SrPd2Sb (space group Pnma, no. 62) by hybrid DFT (HSE06) => theoretical band gap 0.00 eV
GdPdSb, (10-10) slab, roughly 8 angstroms thick by hybrid DFT (HSE06) (remark: doubtful) => theoretical band gap 0.21 eV
W2S3Te (space group C2/m), sheet, 1 layer by HSE12s => theoretical band gap 1.97 eV
La2AgCu (space group Pmn21, no. 31), (100) facet, 4.7 Å thin film by DFT-PBEsol => theoretical band gap 0.00 eV
Mg2LaSnGe (space group I4mm, no. 107), (100) facet, 13.2 Å thin film by DFT (r2SCAN) => theoretical band gap 0.00 eV
CaZnSn (space group P63mc, no. 186) by v2-sregTM => theoretical band gap 0.00 eV
Ge2C3 (space group Cm, no. 8) by vdW-DF3-opt1 => theoretical band gap 0.58 eV
BaNi3Ga2 (space group P-1, no. 2) by hybrid DFT (HSE06) => theoretical band gap 0.00 eV